Computed values

According to r²SCAN, NiMnSm2O6 (P21/c, no. 14) has a largest spin moment on one atom of 4.881 μB. At the PET-MAD-S 1.6 (machine-learned potential) level, the (001) face of IrZr (Cmcm, no. 63) (film 6.5 angstroms in thickness) shows a surface energy of 2.24 J/m². At the PBEsol level, Co4MnTe6 (R-3, no. 148) (remark: not the ground state) shows a bulk modulus of 102 GPa. According to r2SCAN+D3(BJ), a sheet of NbTi2Mo2S10 (Cm) (2 layers) has a mean distance to the nearest neighbour of 2.418 Å, a height between the outermost atoms of 9.184 Å and a mean spacing of the layers of 6.025 Å. At the r²SCAN level, a (110) film of AlZnCuPd (t ≈ 11 Å, outermost Al atoms replaced with In) shows a density of states within about 0.2 eV of the Fermi level of 0.309 states/eV per atom. At the r2SCAN+D3(BJ)-ATM level, Rh3Sn7 (Im-3m) shows a density of states within about 0.4 eV of the Fermi level of 0.344 states/eV per atom. At the HSE06+D3(BJ) level, Cl substituting for Se (Cl_Se) (site 2 of 4) in 6R-tantalum(IV) selenide (1 in every 16 substituted) shows a density of states within about 0.4 eV of the Fermi level of 0.348 states/eV per atom. At the HSE06 level, Y2Au2SiGe (Cm) shows an energy of mixing from YAuSi and YAuGe in the P63mc structure of 1.728 meV/atom. According to r²SCAN, a neutral F monovacancy (V_F) (site 2 of 3) in Cu4AgF8 (C2/m, no. 12) (26-atom cell, chemical potentials of the pure elements) has a defect formation energy of 3.64 eV. According to BEEF-vdW, FrMnO6At (P312) (remark: not the ground state) has a theoretical widest gap near the Fermi level of 0.640 eV and a theoretical gap between filled and empty levels of 0.047 eV. According to r²SCAN, the (001) face of Ru6Ti5Sb (Immm, no. 71) (film 19.6 angstroms in thickness) has a surface energy of 2.91 J/m². At the HSE06 level, SnNi2Hf2 (P42/mnm, no. 136) shows a density of states within about 0.4 eV of the Fermi level of 0.315 states/eV per atom.